First-principles data

HfZrO4 [Pc], (Mg_Hf–Ti_Hf) defect complex, polar orthorhombic phase, Hf and Zr in alternate (001) planes, charge -1, spin 1/2, about C1 symmetry, nucleus: Zr with 7 O at 2.03 to 2.29 Å, 2.29 Å from the atom with the most spin; PBEsol on HSE06 geometries (remark: this charge is never the stable one); quadrupole coupling eQVzz/h of ⁹¹Zr -37.7 MHz; net spin on the atom (in its Voronoi cell) -0.009 electrons
ZrSiO4 [I41/amd], F on O's site next to a vacancy of Zr, charge 0, spin 1/2, about C1 symmetry, nucleus: Zr with 8 O at 1.98 to 2.41 Å, 2.41 Å from the atom with the most spin; DFT-HSE06 (remark: this charge is never the stable one); quadrupole coupling eQVzz/h of ⁹¹Zr -47.7 MHz; field-gradient asymmetry η 0.53; net spin on the atom (in its Voronoi cell) -0.008 electrons; net s spin on the atom (in its PAW sphere) -0.001 electrons; net d spin on the atom (in its PAW sphere) -0.005 electrons
monoclinic ZrO2 [P21/c], (C_O–Hf_Zr) defect complex, charge +3, spin 1/2, on the O site with 3 Zr at a mean 2.09 Å, about C1 symmetry, nucleus: Zr with 7 O at 2.09 to 2.23 Å, 2.92 Å from the atom with the most spin; r²SCAN on HSE06 geometries; quadrupole coupling eQVzz/h of ⁹¹Zr 25.9 MHz; net spin on the atom (in its Voronoi cell) 0.010 electrons
HfO2 [Pca21], Sc on Hf's site next to Zr on Hf's site, charge 0, spin 1/2, about C1 symmetry, nucleus: Zr with 7 O at 2.02 to 2.29 Å, part of the defect, 3.73 Å from the atom with the most spin; r²SCAN on HSE06 geometries (remark: the electron may be partly the host's own); quadrupole coupling eQVzz/h of ⁹¹Zr 20.5 MHz; net spin on the atom (in its Voronoi cell) -0.001 electrons
α-quartz SiO2, (As_Si–Zr_Si) defect complex, charge 0, spin 1/2, about C1 symmetry, nucleus: Zr with 5 O at 1.92 to 2.84 Å, part of the defect, 3.25 Å from the atom with the most spin; DFT-HSE06 (remark: this charge is never the stable one); quadrupole coupling eQVzz/h of ⁹¹Zr 43.6 MHz; field-gradient asymmetry η 0.35; net spin on the atom (in its Voronoi cell) 0.000 electrons
cubic Y2O3 [Ia-3], F on O's site next to Zr on Y's site, charge +1, spin 1/2, on the Y site with 6 O at a mean 2.28 Å, about C1 symmetry, nucleus: Zr with 5 O at 2.06 to 2.25 Å, part of the defect and with the most spin; r²SCAN on HSE06 geometries (remark: not checked against measurements); quadrupole coupling eQVzz/h of ⁹¹Zr -81.8 MHz
α-Al2O3, (La_Al–Zr_Al) defect complex, charge +2, spin 1/2, about C1 symmetry, nucleus: Zr with 6 O at 2.00 to 2.10 Å, part of the defect, 5.41 Å from the atom with the most spin; DFT-HSE06; quadrupole coupling eQVzz/h of ⁹¹Zr -29.6 MHz; field-gradient asymmetry η 0.02; net spin on the atom (in its Voronoi cell) 0.000 electrons
periclase (MgO), Zr_Mg, charge +1, spin 1/2, about D4h symmetry, nucleus: Zr with 6 O at 2.10 to 2.18 Å, part of the defect and with the most spin; DFT-HSE06 (remark: not checked against measurements); quadrupole coupling eQVzz/h of ⁹¹Zr -15.7 MHz; field-gradient asymmetry η 0.00